Computed values

| compound | space group | system | functional | remark | result |
|---|---|---|---|---|---|
| AgCu2 | P3112 | - | r2SCAN meta-GGA | - | length of lattice vector a 4.624 Å; cell parameter along the c axis 6.536 Å; volumetric mass density 9.671 g/cc; ⟨d_NN⟩ 2.614 Å; shortest nearest-neighbor distance 2.609 Å |
| Pt2FeW | P4/mmm, No. 123 | - | r2SCAN meta-GGA | - | net spin moment 0.88 μB per atom |
| AuZr | P4/mmm, No. 123 | Ag_Au, 1 in 16 | r2SCAN+SOC | doubtful: it includes the strain energy of another functional's geometry | ΔE_sub 1.01 eV |
| AgPtLa2Mg4 (010) | Amm2, No. 38 | 11.0 Å film | HISS | doubtful: it includes the strain energy of another functional's geometry | γ_surf 0.97 J/m² |
| Mn4CuAl5 | P4/mmm | - | MACE-MPA-0 (machine-learned potential) | - | lowest ω_opt(Γ) (< 0 if imaginary) 81.23 cm⁻¹ |
| Cu3Ag (101) | P4/nmm, No. 129 | 8.0 Å film | DFT-LDA | - | mean density of states in a window of roughly ±0.2 eV centred on E_F 0.327 states/eV per atom |
| K2HgSeTe | P21/m | (100) surface, 15.9 Å film | HISS+SOC | - | computed energy gap 1.94 eV |
| CuBaPS4 | I-4, No. 82 | - | r2SCAN meta-GGA | - | computed direct band gap 2.393 eV |
| zircon VGdO4 | - | Zr_Gd, 1 in 6 | r2SCAN meta-GGA | - | total spin moment m_s of the cell 35.98 Bohr magnetons; maximum local spin moment 6.938 Bohr magnetons |
| PtBa2As2 | C2/m, No. 12 | - | r2SCAN+SOC | - | mean density of states in a window of roughly ±0.4 eV centred on E_F 0.419 states/eV per atom |
| Zn4SSeTe2 | I-4 | neutral S-on-Se antisite, 32-atom cell | HSE06 hybrid DFT | - | computed max. energy gap near E_F 2.338 eV; computed energy gap between occupied and unoccupied states 2.338 eV |
| Ag3As2O8 | P-1 | neutral O vacancy (site 1 of 4), 26-atom cell | DFT (PBEsol) | - | mean density of states in a window of roughly ±0.4 eV centred on E_F 0.340 states/eV per atom |